First-principles data

ωB97X-D3(BJ) gives the protonolysis channel of the gas-phase Zn(C2H5)2 + (CH3)3CNH2 reaction leading to Zn((CH3)3CNH)(C2H5) + C2H6 a r_Zn–N (new bond in product 1) of 1.82 Å, a Mayer bond order of the first product's new zinc–nitrogen bond of 0.99, a Hirshfeld atomic charge of zinc in product 1 of 0.48 e, an interatomic distance R(H-C) of the newly created bond in the second product of 1.10 Å and a Mayer's bond order for the new hydrogen-carbon bond in the second-listed product of 0.98. r²SCAN predicts that regular Si–O bond near the interface between amorphous SiO2 and amorphous Al2O3 on top of it (0.4 Å into the amorphous Al2O3 from interface 1, total charge 0, reaction: Si-O + H2 → Si-H + H-O) (remark: one path at one site in one model; more than one step, with one saddle converged; only H's modes are counted, with one too many at the saddle; not checked against measurements) has a ZPE(TS) − ZPE(initial state), H isotope of 0.079 eV, a zero-point energy correction to the forward activation energy, with deuterium of 0.056 eV, a zero-point shift of the backward barrier, protium of -0.105 eV, a zero-point vibrational energy correction to the reverse activation barrier, deuterium isotope of -0.074 eV, a ZPE correction to the reaction energy (H) of 0.184 eV and a change in reaction energy due to zero-point energy, deuterated of 0.130 eV. PBE0-D3(BJ)//ωB97X-D3(BJ) gives the reactant complex of the gas-phase ligand exchange TaH3Cp2 + AlCl3 → TaH3CpCl + AlCpCl2 (singlet) (remark: not checked against measurements) a ΔH_298 with respect to the isolated reactants of -135.9 kJ/mol. LC-ωPBE-D3(BJ)/SMD//B3LYP-D4 gives the cleavage of the Si–O bond by aqueous OH⁻ in the SiF3-OSiH3 cluster model of SiO2 (no further explicit waters, etchant at 1 mol/L, associative path) (remark: this method missed its lab check; the change with temperature is unreliable; with so few waters the barrier may be far off) a decadic logarithm of the Eyring–Polanyi rate per bond in s⁻¹ at 80 °C with etchant at 1 mol dm⁻³ of -1.6. ωB97M-V//r2SCAN+rVV10 predicts that the etch step (*O)2(*SiF)SiF + F(g) → (*O)2SiF2 + *SiF• (F• breaking the Si-Si dimer bond; O inserted in two of its back bonds) on Si(100)(2×1)-F, one F atop each dimer atom (1.18 nm² cell) (remark: not checked against measurements) has an energy of the product relative to the separated reactants of -4.31 eV. r2SCAN on HSE06 geometries predicts that a substitutional Co impurity at the Al site (Co_Al) in corundum (alumina) (charge -1, spin 3/2, about C3 symmetry, nucleus: Co with 6 O at 1.97 to 2.14 Å, part of the defect and with the most spin) (remark: not checked against measurements) has a ⁵⁹Co NQCC of 116 MHz. BEEF-vdW on rev-vdW-DF2 geometries gives an ordered monolayer of the phosphonic acid C18H39O3P (R-PO(OH)2 → RPO3H* + ½ H2, R = octadecyl) on pristine (111) facet of Pd (4.36 molecules per nm², 2 per cell) (remark: not checked against measurements; r2SCAN+rVV10's magnetism here may be an artefact; without spin, though the layer may be magnetic) a grafting energy per molecule from the vapour onto the ungrafted surface (favourable when negative) of -1.45 eV. PBEsol on HSE06 geometries gives Sc on Hf's site next to Y on Hf's site in HfZrO4 [Pc] (polar orthorhombic phase, Hf and Zr in alternate (001) planes, charge -1, spin 1/2, about C1 symmetry, nucleus: Sc with 7 O at 2.05 to 2.32 Å, part of the defect, 2.05 Å from the atom with the most spin) (remark: this charge is never the stable one) a spin density integrated over the atom's Voronoi cell of -0.012 electrons. r2SCAN on r2SCAN+rVV10 geometries gives a Br atom (in Br2HHfO; bonded to Hf) of the adsorbed product of the step O-HfBr3* + H2O → O-HfBr2(OH)* + HBr (earlier: HfBr4 binds at O-H and loses Br as HBr) on hydroxylated monoclinic HfO2 (-111) facet with 2.3 terminal OH and 2.3 μ-OH groups per nm² (coverage 0.76 per nm²) (remark: the product may have lower forms) a ground-state q_Bader(Br) of -0.64 e, a Bader charge on core-ionised Br, counting the hole's positive charge of 0.12 e and a Bader electrons gained by the adsorbate upon core-hole creation (overestimates the charge transfer) of 0.22. r2SCAN on r2SCAN+rVV10 geometries gives the reaction Se-Se + HF → Se-F + H-Se of one molecule with one Se-Se bond in amorphous As2Se3 (at one 2.33 Å bond picked as typical, with the attacked Se bonded to 1 Se and 1 As, and the leaving Se to 1 Se and 1 As at an angle of 103° to the bond) (remark: barely checked against measurements; a learned potential made the glass; probably about 0.2 eV too low, to judge by coupled cluster on molecules; the highest of 2 saddles) a saddle-point energy (isolated molecule + pristine glass taken as zero) of 1.98 eV and an E_act with respect to the molecule's most favorable state next to the bond of 2.35 eV. PBEsol on rescaled r2SCAN geometries gives an added chlorine atom in amorphous Ta50Si20N30 (mean over cells, most stable site half filled in equilibrium with ideal Cl2 gas) (remark: not checked against measurements; a site's energy may be too low, if the glass itself settled; a most stable site has a host atom moved to another place, and a lower one may have been missed; the glass itself settled at a site, which makes this unsure; a learned potential made the glass) a lg(p_gas/bar) at 25 °C of 2.3, a lg(p_gas/bar) at 100 °C of 3.7 and a lg(p_gas/bar) at 400 °C of 6.1. LC-ωPBE-D3(BJ)/SMD//B3LYP-D4 predicts that the aqueous cleavage of the Si-Ge bond of SiH(GeH3)(OH)-GeH3 (a cluster model of SiGe) by F⁻ with NH4⁺ (3 further explicit waters, etchant at 1 mol/L, its parts already together, associative path) (remark: this method missed its lab check; ωB97M-V's barriers for Ge and SiGe are far above those from measured etch rates) has a Gibbs free energy of activation ΔG‡ at 25 °C for the greatest climb from the reactants or any previously reached minimum of 67.1 kJ/mol and a log10 of the reaction rate per bond in 1/s from the Eyring equation at 25 °C with the preassociated etchant complex at 1 M of 1.0. HISS gives a Si₂Ge-back-bonded Ge dangling bond near the interface of SiO2 with strain-free Si0.5Ge0.5(001) (1.4 Å into the Si0.5Ge0.5 from interface 1, total charge +1, reaction: Ge-H + H on an anion → bare Ge + H2) (remark: one path at one site in one model; the reactants have a lower arrangement; the same calculation in HSE06 missed its lab check) a barrier for the forward reaction of 0.24 eV and a reaction energy (negative = exothermic) of -0.19 eV. r²SCAN gives vacancy-mediated Be diffusion in ditantalum nitride (Ta2N) [#162] (on Ta's site, paired with a vacancy of Ta) (remark: not checked against measurements) a solute–vacancy binding enthalpy at 0 K (positive when the pair is bound) of 0.41 eV. BEEF-vdW on rev-vdW-DF2 geometries gives an ordered monolayer of the alcohol C8H18O (R-OH → RO* + ½ H2, R = octyl) on pristine (111) facet of Al (4.15 molecules per nm², 2 per cell) (remark: not checked against measurements) a work function of the bare surface of 4.28 eV. RPBE//rev-vdW-DF2 gives the reaction Ta(N(CH3)2)5* + H* → Ta(N(CH3)2)4* + HN(CH3)2* on N-terminated ε-TaN(10-11) (remark: the barrier may be far too high, as the path may not begin at the reactant's lowest pose; only an estimate, as no saddle converged) an activation barrier from reactants adsorbed at infinite separation of 1.61 eV.